Simulation summary

Task: estimate the r²SCAN result for TaGe (P63/mmc) (at 4 GPa, started as NiAs type) (remark: doubtful: it includes the strain energy of another functional's geometry).
Answer: enthalpy relative to the zinc blende structure -1275 meV/atom

Task: estimate the r²SCAN result for NbC (niobium carbide) (P63/mmc) (pressure: 10 GPa) (remark: doubtful: it includes the strain energy of another functional's geometry).
Answer: enthalpy relative to the zinc blende structure -461.4 meV/atom